With r²SCAN+U, we obtain for orthorhombic potassium ferrite (Pnnm, orthorhombic) a calculated Eg of 2.75 eV.
Calculations on SrSnO (C2/m) with r²SCAN yield a calculated Eg of 0.00 eV.
With r²SCAN, we obtain for Fe2Ni2Ir (Pmmm) a calculated Eg of 0.00 eV.
With r²SCANh, we obtain for Sr8Se5S2 (I4/mmm) a calculated Eg of 0.86 eV.
Calculations on triclinic HfO(CO₃) (P1̄, triclinic) with r²SCAN+rVV10 yield a calculated Eg of 3.24 eV.
Experiment gives FeTe2 (Pnnm) a band gap of 0.92 eV (thermal gap). With HSE, we obtain for marcasite FeTe2 (Pnnm) a calculated Eg of 1.09 eV.
With r²SCAN+U, we obtain for NiMo2O6 (Pbcn) a calculated Eg of 1.07 eV.
With HSE, we obtain for triclinic KBaZnFeO₄ (P1̄, triclinic) a calculated Eg of 3.87 eV.
Calculations on tetragonal lithium copper fluoride (Li₂CuF₆) (P4₂/mnm, tetragonal) with HSE yield a calculated Eg of 1.99 eV.
With r²SCAN+rVV10, we obtain for orthorhombic niobium nickel phosphide (NbNi₃P₃) (Amm2, orthorhombic) a calculated Eg of 0.00 eV.
With r²SCAN+U, we obtain for monoclinic lanthanum manganese fluoride (LaMnF₆) (P2₁/c, monoclinic) a calculated Eg of 2.26 eV.
Calculations on monoclinic ZrMoGa₃ intermetallic (C2, monoclinic) with r²SCAN yield a calculated Eg of 0.00 eV.
When ZnAl2Se4 (I-4) is measured, the band gap is 3.5 eV (single crystal, 298 K). With DD-r²SCANH with spin-orbit coupling, we obtain for tetragonal zinc aluminum selenide (P4̄2c, tetragonal) a calculated Eg of 4.32 eV.
Calculations on hexagonal yttrium titanium nitride (YTiN₂) (P6₃/mmc, hexagonal) with r²SCAN yield a calculated Eg of 0.00 eV.
As measured, BaS (Fm-3m) has a band gap of 3.81 eV (NaCl type, single crystal, 2 K, indirect, X conduction band to Γ valence band). Calculations on rock-salt barium sulfide with SCAN yield a calculated Eg of 2.57 eV.
Calculations on rhombohedral zinc gallium oxide (Zn₂Ga₂O₅) (R3m, rhombohedral) with HSE yield a calculated Eg of 2.98 eV.
Calculations on rhombohedral mercury(II) phosphide (R3̄m, rhombohedral) with HSE yield a calculated Eg of 1.80 eV.
Calculations on YFeC (P42/mmc) with GGA-PBEsol yield a calculated Eg of 0.00 eV.
With r²SCAN, we obtain for monoclinic yttrium hafnium nitride (YHf₃N₅) (C2/m, monoclinic) a calculated Eg of 0.00 eV.
Calculations on orthorhombic barium molybdenum tin arsenide (Ba₂MoSnAs₄) (Pnnm, orthorhombic) with r²SCAN yield a calculated Eg of 0.25 eV.
With r²SCAN, we obtain for triclinic scandium silicide (Sc₆Si) (P1̄, triclinic) (no spin) a calculated Eg of 0.00 eV.
Calculations on orthorhombic TiGeNOF₉ (P2₁2₁2₁, orthorhombic) (start: r²SCAN) with GW (G0W0 from r²SCAN) yield a calculated Eg of 7.67 eV.
With DD-RSH-CAM with spin-orbit coupling, we obtain for tetragonal niobium oxyphosphate (I4̄m2, tetragonal) a calculated Eg of 5.13 eV.
Calculations on rhombohedral B₄CN₄ (R3̄c, rhombohedral) with HSE yield a calculated Eg of 4.12 eV.